Simulation summary

trigonal ScSiTe$_3$ in P$\bar{3}$1m, #162 by rVV10 → bulk modulus 28 GPa
rhombohedral intermetallic Zr$_2$Ir$_3$In$_2$ in R$\bar{3}$m, #166 by HSE06 → bulk modulus 167 GPa
monoclinic IBr$_3$Cl$_4$ in Pm, #6 by rVV10 → bulk modulus 13 GPa
tetragonal intermetallic RuPt$_2$Ag in P4/mmm, #123 by PBEsol → bulk modulus 232 GPa
tetragonal intermetallic MoRh$_3$Al$_2$ in P4/mmm, #123 by SevenNet-l3i5 (machine-learned potential) → bulk modulus 206 GPa
monoclinic Ba$_2$CaSnSe$_4$ (barium calcium tin selenide) in P2/m, #10 by PET-MAD-S 1.6 (machine-learned potential) → bulk modulus 44 GPa
MgScTi2N in P4/mmm by PET-MAD-S 1.6 (machine-learned potential) → bulk modulus 116 GPa
tetragonal intermetallic Nb$_4$Rh in I4/m, #87 by SevenNet-l3i5 (machine-learned potential) → bulk modulus 179 GPa
hexagonal intermetallic LuCuCd in P6$_3$/mmc, #194 by HISS → bulk modulus 70 GPa
SnSi4 in C2/m by r²SCAN → bulk modulus 82 GPa
tetragonal Tl$_2$AsBi in I$\bar{4}$2d, #122 by PET-OMAD-S (machine-learned potential) → bulk modulus 38 GPa
monoclinic Cs$_4$Sn$_4$BrCl$_{11}$ in Pm, #6 by PET-OMAD-S+D3(BJ) (machine-learned potential) → bulk modulus 21 GPa
monoclinic Cu$_2$ZnSiO$_4$ in C2/m, #12 by PET-MAD-S 1.6 (machine-learned potential) → bulk modulus 161 GPa
tetragonal CaPtSiGe$_2$ in I4mm, #107 by PET-OMat-S (machine-learned potential) → bulk modulus 89 GPa
trigonal TiCo$_5$S$_6$ (titanium cobalt sulfide) in P$\bar{3}$1m, #162 by PET-OMat-S (machine-learned potential) → bulk modulus 108 GPa
cubic intermetallic ReCu$_4$In in F$\bar{4}$3m, #216 by r²SCAN → bulk modulus 179 GPa
hexagonal Zr$_4$ZnSnC$_2$ (zirconium zinc tin carbide) in P$\bar{6}$m2, #187 by PBEsol → bulk modulus 128 GPa
rhombohedral Ga$_7$P$_2$Sb$_5$ in R3m, #160 by PBEsol → bulk modulus 58 GPa
rhombohedral Ba$_2$PtSe (barium platinum selenide) in R$\bar{3}$m, #166 by PBEsol → bulk modulus 42 GPa
Ba2SCl2 in P-3m1 by optB88-vdW → bulk modulus 35 GPa
orthorhombic intermetallic Y$_2$AuCu in Amm2, #38 by PBEsol → bulk modulus 83 GPa
monoclinic Pb$_2$CaSnTe$_4$ (lead calcium tin telluride) in P2/m, #10 by PET-OMat-S (machine-learned potential) → bulk modulus 40 GPa
hexagonal intermetallic BaAu in P6$_3$/mmc, #194 by HSE06 → bulk modulus 19 GPa
orthorhombic intermetallic La$_2$LuNi$_2$ in Cmmm, #65 by HSE06 → bulk modulus 55 GPa
cubic intermetallic TiNiCuIn in F$\bar{4}$3m, #216 by HSE06 → bulk modulus 145 GPa
monoclinic Mg$_3$CdRh$_4$Ge$_2$ (magnesium cadmium rhodium germanide) in Cm, #8 by PBEsol → bulk modulus 113 GPa
orthorhombic YZrB$_4$ (yttrium zirconium boride) in Immm, #71 by PBEsol → bulk modulus 210 GPa
hexagonal CsLuO$_2$ (cesium lutetium oxide) in P6$_3$/mmc, #194 by MACE-MPA-0 (machine-learned potential) → bulk modulus 89 GPa
monoclinic GaSc$_2$AlN$_4$ (gallium scandium aluminum nitride) in Cm, #8 by PBEsol → bulk modulus 216 GPa
tetragonal ordered ZnSe$_{0.4}$Te$_{0.6}$ in I$\bar{4}$m2, #119 by Stillinger-Weber (force field) → bulk modulus 70 GPa
tetragonal In$_3$GaAl$_2$P$_6$ (indium gallium aluminum phosphide) in P$\bar{4}$m2, #115 by PBEsol → bulk modulus 76 GPa
tetragonal intermetallic YHfRuAg in P4mm, #99 by PBEsol → bulk modulus 117 GPa